Simulation summary

Task: estimate the PET-OMat-S (machine-learned potential) result for ScAgAu in I4mm, No. 107.
Answer: compression modulus 101 GPa

Q: What does PBEsol give for NbRu3RhAl3 in Amm2, No. 38?
A: The compression modulus is 232 GPa.

Task: estimate the PBEsol result for ordered Mg0.5Zn0.5BeSeS in P2, No. 3.
Answer: compression modulus 72 GPa

Task: estimate the PBEsol result for ordered Ga0.25Al0.75P0.75Sb0.25 in Cm, No. 8.
Answer: compression modulus 74 GPa